Q: What does DFT (PBEsol) give for Sn substituting for Al (SnAl) in AlY3N [Pm-3m] (site fraction 1/8)?
A: The substitution energy is -1.1 eV.

Task: estimate the DFT-LDA result for I substituting for Te in tetragonal InTe [I4/mcm] (1 in 16) (remark: doubtful: it includes the strain energy of another functional's geometry).
Answer: substitution energy -0.1 eV

Q: What does DFT (PBEsol) give for Au substituting for Pt (AuPt) in Cu3Pt2 [P42/m] (site fraction 1/12)?
A: The substitution energy is 0.1 eV.

Task: estimate the r2SCAN+SOC result for Cu substituting for Ru (Cu_Ru) in CoRuVSi3 [R3m] (site fraction 1/4).
Answer: substitution energy 0.8 eV